Computed values

At the r2SCAN level, a Li atom occupying a Ga lattice site in GaMnRh2 [No. 123] (1 out of 8) shows a lattice parameter a of 4.240 Å, a cell length c of 3.029 Å, a ⟨dNN⟩ (dopant site, 8-fold coordination) of 2.637 Å and a relative change in volume per atom of -0.544 %.

According to r2SCAN, AlB2InN4 [No. 6] has a lattice parameter a of 4.745 Å, a b of 2.894 Å and a cell length c of 5.276 Å.

At the r2SCAN level, BaInP [Pnma] shows a lattice parameter a of 7.713 Å, a b of 5.031 Å, a cell length c of 9.416 Å, a density of 5.147 g cm⁻³, a mean nearest-neighbour distance of 2.809 Å and a shortest nearest-neighbor distance of 2.609 Å.

According to r2SCAN, an As atom occupying a Se lattice site in B1 SeY (1 out of 27) has a lattice parameter a of 5.762 Å, a ⟨dNN⟩ (dopant site, 6-fold coordination) of 2.815 Å and a relative change in volume per atom of 0.137 %.

According to r2SCAN, an Al atom occupying a Zn lattice site in stannite Cu2GeSe4Zn [No. 121] (1 out of 4) has a lattice parameter a of 5.610 Å, a cell length c of 11.17 Å, a ⟨dNN⟩ (dopant site, 4-fold coordination) of 2.416 Å and a relative change in volume per atom of 0.993 %.

According to r2SCAN, ordered Sn0.0625Si0.4375Ge0.5 [No. 111] has a lattice parameter a of 5.612 Å and a cell length c of 11.22 Å.

According to PBEsol, an In atom occupying a Cu lattice site in Al2CuO4 [No. 141] (1 out of 4) has a lattice parameter a of 5.780 Å, a cell length c of 8.132 Å, a ⟨dNN⟩ (dopant site, 4-fold coordination) of 2.018 Å and a relative change in volume per atom of 2.842 %.

At the r2SCAN level, a Sn atom occupying a Ga lattice site in BGa2LaRu2 [No. 123] (1 out of 8) shows a lattice parameter a of 4.210 Å, a cell length c of 5.694 Å, a ⟨dNN⟩ (dopant site, 5-fold coordination) of 2.683 Å and a relative change in volume per atom of 1.770 %.

At the r²SCAN+D3(BJ) level, a S atom occupying an At lattice site (site 3 of 3) in At4Ta [No. 12] (1 out of 24) shows a lattice parameter a of 13.78 Å, a b of 7.757 Å, a cell length c of 9.671 Å, an average distance from the dopant site to its nearest neighbor of 2.165 Å and a relative change in volume per atom of -0.984 %.

According to r2SCAN, a W atom occupying a Ge lattice site in Ge2Hf3 [No. 127] (1 out of 12) has a lattice parameter a of 7.151 Å, a cell length c of 3.704 Å, a ⟨dNN⟩ (dopant site, 9-fold coordination) of 2.788 Å and a relative change in volume per atom of 1.013 %.

At the r2SCAN level, a Hf atom occupying a Zr lattice site in AgAuMgZr [No. 216] (1 out of 8) shows a lattice parameter a of 6.690 Å, a ⟨dNN⟩ (dopant site, 8-fold coordination) of 2.868 Å and a relative change in volume per atom of -0.231 %.

According to r2SCAN, HfSnO4 [Pmn21] has a lattice parameter a of 3.204 Å, a b of 9.588 Å and a cell length c of 4.797 Å.